Calculated properties

When AsO6V2 (No. 7) is calculated with r²SCAN+U, the density is 5.19 g/cm³ and the energy above competing phases is -10 meV/atom. We ran r²SCAN+rVV10 on the chromium hafnium vanadium telluride Cr3HfV2Te6 (No. 162) and found that its largest atomic moment is 3.98 μB, its magnetisation is 0.33 T, its size of the spin polarisation at Fermi level is 100 % and its lead of parallel spins over the best other order is -83 meV per magnetic atom. In experiments on SrO2 (I4/mmm), the formation enthalpy is -633.4 kJ/mol (298 K). We ran DFT (r2SCAN) on the strontium oxide SrO2 (No. 5) and found that its energy of formation is -1.9 eV/atom. When BaO6SrTaY (No. 7) is calculated with DFT (r2SCAN), the shear modulus is 74 GPa and the Young's modulus is 191 GPa. We ran r²SCAN+U+rVV10 on MgCr(CO3)2 (P-1) and found that its energy of formation is -1.9 eV/atom. When the nickel indium ruthenium oxide Ni2InRuO6 (No. 146) is calculated with r²SCAN+U, the volume is 11 Å³/atom. When Mn2PtAl (Cmcm) is calculated with DFT (r2SCAN), the largest atomic moment is 3.72 μB, the magnetisation is 0.00 T, the size of the spin polarisation at Fermi level is 0.00 % and the lead of parallel spins over the best other order is -106 meV per magnetic atom. We ran r²SCAN+rVV10 on As3PSn2Zn2 (No. 9) and found that its net moment is 0.0 μB/atom.